Calculated properties

Calculations on the 11 O atoms (those within 4 Å of the defect) at an O vacancy (charge +2; the missing O was bonded to 4 In; nearest metals In at 1.8 Å, In at 2.3 Å, In at 2.5 Å, In at 2.8 Å and Ga at 3.5 Å) in amorphous In-Ga-O with In:Ga = 2:1 with r²SCAN (remark: not checked against measurements; a learned potential made the glass; includes a lasting rearrangement of the glass; without the cell's charged background, about 0.2 eV higher per unit of positive charge) yield a mean initial-state O 1s core-level shift (CLS) in binding energy vs. the same atoms without the defect of 0.27 eV.
With r²SCAN, we obtain for the 10 O atoms (those within 4 Å of the defect) at an O vacancy (charge 0; the missing O was bonded to 2 In and 1 Ga; nearest metals Ga at 1.5 Å, In at 1.7 Å, In at 2.5 Å, Ga at 2.8 Å and Zn at 3.1 Å) in amorphous In-Ga-Zn oxide (In:Ga:Zn = 2:3:1) (remark: not checked against measurements; a learned potential made the glass) a mean initial-state O 1s core-level shift (CLS) in binding energy vs. the same atoms without the defect of -0.01 eV.